Computed values

Within LDA on r²SCAN+rVV10 geometries, a free-standing (001) slab of polar orthorhombic (Pca21) HfO2 with 6 cation layers (polar axis c, with 4 H2O taken up on each face per 26 Å² cell, faces named by its polarization as cut) (remark: not checked against measurements; the film left that phase as it relaxed, and what it became depends on the search; some molecules are loosely bound and turn easily; sensitive to the arrangement of H) is found to have a ΔE_vac (P+ surface minus P− surface) of -1.58 eV.
Within HISS + one-dimensional multiphonon theory with HSE06 coupling, the (O_i + P_Si) complex in α-quartz silicon(IV) oxide (P3221, no. 154) (net spin 1 μB at charge 0 and 0 μB at charge -1, in a metastable form at charge -1) (remark: depends on where the coupling is taken; such values missed their lab check badly, and real capture can be far faster) is found to have an electron capture cross section by direct multiphonon emission at room temperature for the defect in charge state 0 of 6.4e-24 cm².
Within r²SCAN molecular dynamics, the recoil ejection of AlCl from the surface of rearranged form of amorphous Al2O3 with OH, then modified (added HCl: 0.9 per nm²) (kick along the outward normal to the group fragment of 1 Al and 1 Cl as a whole, which has 4 Al-O bonds to the surface and whose Al lies 2.50 Å below the highest atom, 1.11 nm² cell at 0 K, one trajectory after a recoil of 20.39 eV) (remark: a learned potential made the glass) is found to have a largest displacement in the slab (as the fragment of 1 Al and 1 Cl comes clear) of 1.17 Å.